Calculated properties

When the reaction GaMe3 → GaMe2* + Me* (GaMe3 = trimethylgallium) at a full inhibitor layer of (dimethylamino)trimethylsilane (bound by SiMe3(NMe2) → SiC5H14N* + ½ H2; 2.0 per nm²) on bare (110) face of molybdenum (at a gas pressure of 10 Pa, in a 1.54 nm² simulation cell) is calculated with transition-state theory on optB88-vdW//r²SCAN+rVV10 (remark: not checked against measurements; from a constrained structure, not a true saddle; the inhibitors move aside, over an unknown barrier; the product can fall back, so it assumes a further step that takes 1 s; the top may be a constrained point on the way into the layer; with estimated vibrations), the lg(r_net / s⁻¹) per site, competing pathways excluded, T = 150 °C is 3.6, the lg(r_net / s⁻¹) per site, competing pathways excluded, T = 250 °C is 1.4 and the lg(r_net / s⁻¹) per site, competing pathways excluded, T = 350 °C is -1.1.
We ran r2SCAN on Siᵢ in α-quartz silicon(IV) oxide [#154] (charge +2, C1 symmetry, local vibrational mode: the 3rd highest of 3 found about its light atoms, mostly of atoms other than the defect's Si, in a phonon gap) (remark: further local modes may be missing) and found that its normalized kinetic energy distribution (KED) weight in the mode for a neighboring O atom 2.00 Å away from the defect's Si is 0.50, its fraction of the mode's kinetic energy on a nearby O atom is 0.23, its fraction of the mode's kinetic energy on a nearby Si atom (larger contribution of 2 such atoms) is 0.12 and its fractional contribution of a nearby silicon atom to the kinetic energy of the mode (lesser of 2 such contributions) is 0.07.